Compound & Space group & Theory & Modulus of rigidity [GPa] & Elastic modulus [GPa] & Poisson's coefficient ν & Crystallographic density D_x [g/cm³] & Hydrostatic bulk modulus [GPa] & Universal elastic anisotropy index \\
\hline
Au7Mg12Ba2 & P-6 & r2SCAN & 17.8 & 48.4 & 0.36 & 6.90 & 56.0 & 0.67 \\
CrLiRbO4 & P31c & r2SCAN & 14.9 & 38.7 & 0.30 & 3.02 & 32.2 & 1.0 \\
AlAgTeSe & Cc & r²SCAN+rVV10 & 17.0 & 46.2 & 0.36 & 5.22 & 55.1 & 0.83 \\
Cr4MgS8 & R-3m & r2SCAN & 34.1 & 86.2 & 0.26 & 3.41 & 60.4 & 0.15 \\
SrMg2Pd3 & P6/mmm & r2SCAN & 36.5 & 94.4 & 0.29 & 6.32 & 75.9 & 0.06 \\
La2Sc2Sn2O & I4/mmm & r2SCAN & 45.0 & 113 & 0.25 & 6.03 & 74.9 & 0.63 \\
OsTm3 & Pnma & r2SCAN & 35.3 & 91.6 & 0.30 & 11.6 & 74.9 & 0.26 \\
Al2Pd5Y & I4/mmm & r2SCAN & 63.8 & 167 & 0.31 & 8.92 & 148 & 0.18 \\